First-principles data

sodium plumbite (space group C2/c, No. 15) by DFT-PBE => electron effective mass 0.80 m0
ordered LiNb0.5Ta0.5O3 (space group R-3, No. 148) by DFT-PBE => electron effective mass 0.62 m0
Zn2NI (space group P3m1, No. 156) by PBE+D3(BJ) (remark: doubtful: the gap is so narrow that the bands may be inverted) => electron effective mass 0.05 m0
thallium fluorosilicate (space group Fm-3m, No. 225) by DFT (LDA) => electron effective mass 0.48 m0
GeZr3O8 (space group Pmm2, No. 25) by DFT (LDA) => electron effective mass 0.50 m0
Cd3Sc2O6 (space group R3m, No. 160) by DFT-PBE => electron effective mass 0.28 m0
YScTaNbO8 (space group P2, No. 3), -1.2% [001] uniaxial strain by DFT-PBEsol => electron effective mass 2.14 m0
CaPbZr2O6 (space group Pmm2) by DFT-PBE (remark: doubtful) => electron effective mass 0.90 m0